An In atom (with a share of the trapped electrons; neighbours O at 2.06, 2.15 and 2.15 Å; nearest metal In at 2.74 Å; 4.9 Å from the defect) at interstitial H (charge -1; as a hydroxyl; nearest metals Zn at 2.5 Å, In at 2.5 Å, In at 2.7 Å, In at 2.8 Å and In at 3.0 Å) in amorphous In-Ga-Zn oxide (In:Ga:Zn = 4:1:1) was studied in HSE06 on r²SCAN geometries (remark: such values missed their lab check, which had only other elements; a learned potential made the glass; metals trap two of the electrons, and in HSE06 such forms are almost never as stable as charge +1; includes a lasting rearrangement of the glass), where its quadrupole coupling C_Q of ¹¹⁵In equals -363 MHz and its field-gradient asymmetry η equals 0.65.
Within HSE06 on r²SCAN geometries, an In atom (bonded to 5 O; 3.80 Å from the defect) at interstitial H (charge +1; as a hydroxyl; nearest metals In at 2.5 Å, In at 2.7 Å, In at 2.9 Å, In at 3.0 Å and In at 3.1 Å) in amorphous oxide of In and Ga in the atomic ratio 3:1 (remark: such values missed their lab check, which had only other elements; a learned potential made the glass) is found to have a quadrupole coupling C_Q of ¹¹⁵In of -261 MHz.
An In atom (bonded to 5 O; to 4 O without the defect; 2.72 Å from the defect) at interstitial H (charge +1; as a hydroxyl; nearest metals Zn at 2.5 Å, Ga at 2.5 Å, Zn at 2.5 Å, In at 2.7 Å and In at 2.7 Å) in amorphous In-Ga-Zn oxide (In:Ga:Zn = 2:1:2) was studied in HSE06 on r²SCAN geometries (remark: such values missed their lab check, which had only other elements; a learned potential made the glass; includes a lasting rearrangement of the glass), where its quadrupole coupling C_Q of ¹¹⁵In equals 248 MHz.
Within HSE06 on r²SCAN geometries, an In atom (bonded to 6 O at 2.12 to 2.29 Å) in amorphous phase of In-Ga-Zn-O with 2:1:3 cation stoichiometry (sample 4, generated by quenching, no defect introduced) (remark: such values missed their lab check, which had only other elements; a learned potential made the glass) is found to have a quadrupole coupling C_Q of ¹¹⁵In of -152 MHz.
Within r2SCAN, an In atom (bonded to 5 O; to 4 O without the defect; 3.35 Å from the defect) at an O vacancy with one H 3.1 Å away (charge -1; as H on metal; the missing O was bonded to 3 Ga; the metals nearest to the vacant site are Ga at 1.6 Å, Ga at 2.3 Å, Ga at 2.6 Å, Ga at 3.0 Å and Zn at 3.2 Å) in amorphous In-Ga-Zn oxide (In:Ga:Zn = 1:4:1) (remark: such values missed their lab check, which had only other elements; a learned potential made the glass; it may ionize in a larger cell; metals trap two of the electrons, and in HSE06 such forms are almost never as stable as charge +1; includes a lasting rearrangement of the glass) is found to have a quadrupole coupling C_Q of ¹¹⁵In of -134 MHz and a field-gradient asymmetry η of 0.68.
An In atom (bonded to 6 O at 2.08 to 2.41 Å) in amorphous oxide of In and Ga in the atomic ratio 2:1 (sample 8, generated by quenching, no defect introduced) was studied in HSE06 on r²SCAN geometries (remark: such values missed their lab check, which had only other elements; a learned potential made the glass), where its quadrupole coupling C_Q of ¹¹⁵In equals 325 MHz.
An In atom (with a share of the trapped electrons; neighbours O at 2.14, 2.15, 2.18 and 2.19 Å; nearest metal Ga at 2.68 Å; 1.75 Å from the defect) at an O vacancy (charge 0; the missing O was bonded to 1 In and 2 Ga; nearest metals Ga at 1.6 Å, In at 1.7 Å, Ga at 2.2 Å, Zn at 2.9 Å and In at 3.1 Å) in amorphous phase of In-Ga-Zn-O with 2:3:1 cation stoichiometry was studied in r2SCAN (remark: such values missed their lab check, which had only other elements; a learned potential made the glass), where its quadrupole coupling C_Q of ¹¹⁵In equals 216 MHz and its field-gradient asymmetry η equals 0.73.
Within r2SCAN, an In atom (bonded to 6 O at 2.14 to 2.41 Å) in amorphous phase of In-Ga-Zn-O with 2:1:1 cation stoichiometry (sample 8, generated by quenching, no defect introduced) (remark: such values missed their lab check, which had only other elements; a learned potential made the glass) is found to have a quadrupole coupling C_Q of ¹¹⁵In of 218 MHz and a field-gradient asymmetry η of 0.79.
An In atom (neighbours O at 2.08, 2.12, 2.14, 2.15 and 2.22 Å; nearest metal Zn at 3.27 Å; 2.44 Å from the defect) at an O vacancy (charge +2; the missing O was bonded to 3 In; nearest metals In at 2.4 Å, In at 2.5 Å, In at 3.0 Å, Zn at 3.1 Å and In at 3.2 Å) in amorphous phase of In-Ga-Zn-O with 3:1:1 cation stoichiometry was studied in HSE06 on r²SCAN geometries (remark: such values missed their lab check, which had only other elements; a learned potential made the glass), where its quadrupole coupling C_Q of ¹¹⁵In equals 284 MHz and its field-gradient asymmetry η equals 0.62.
An In atom (bonded to 6 O; 3.87 Å from the defect) at an O vacancy with one H 3.8 Å away (charge -1; as H on metal; the missing O was bonded to 3 In; the metals nearest to the vacant site are In at 1.8 Å, In at 1.9 Å, In at 2.2 Å, In at 3.5 Å and In at 3.5 Å) in amorphous In2O3 was studied in HSE06 on r²SCAN geometries (remark: such values missed their lab check, which had only other elements; a learned potential made the glass; it may ionize in a larger cell; metals trap two of the electrons, and in HSE06 such forms are almost never as stable as charge +1), where its quadrupole coupling C_Q of ¹¹⁵In equals 336 MHz.
An In atom (with a share of the trapped electrons; neighbours O at 2.17, 2.20, 2.26 and 2.29 Å; nearest metal Zn at 2.76 Å; 2.33 Å from the defect) at an O vacancy holding one H (charge -1; as H on metal; the missing O was bonded to 2 In and 2 Zn; nearest metals Zn at 1.9 Å, In at 2.1 Å, In at 2.3 Å, Zn at 2.7 Å and Zn at 3.2 Å) in amorphous oxide of In and Zn in the atomic ratio 1:2 was studied in r2SCAN (remark: such values missed their lab check, which had only other elements; a learned potential made the glass; it may ionize in a larger cell; metals trap two of the electrons, and in HSE06 such forms are almost never as stable as charge +1), where its quadrupole coupling C_Q of ¹¹⁵In equals 288 MHz and its field-gradient asymmetry η equals 0.69.
An In atom (neighbours O at 2.03, 2.08, 2.14 and 2.51 Å; H at 1.78 Å; nearest metal Zn at 2.94 Å; 1.78 Å from the defect) at an O vacancy holding one H (charge +1; as H on metal; the missing O was bonded to 3 In; nearest metals In at 2.0 Å, In at 2.3 Å, In at 3.4 Å, In at 3.6 Å and In at 3.8 Å) in amorphous oxide of In and Zn in the atomic ratio 2:1 was studied in r2SCAN (remark: such values missed their lab check, which had only other elements; a learned potential made the glass), where its quadrupole coupling C_Q of ¹¹⁵In equals -207 MHz and its field-gradient asymmetry η equals 0.57.